Computed values

## a-InGaZnO4 at a low density of 5.53 g/cm³, In atom (bonded to 5 O; to 4 O without the defect; 3.10 Å from the defect) at interstitial H (charge -1; as a hydroxyl; nearest metals Ga at 2.4 Å, In at 2.6 Å, In at 2.7 Å, Ga at 2.7 Å and Ga at 2.9 Å)
LAK on r2SCAN geometries results
remark: such values missed their lab check, which had only other elements; a learned potential made the glass; metals trap two of the electrons, and in HSE06 such forms are almost never as stable as charge +1
C_Q(¹¹⁵In): -343 MHz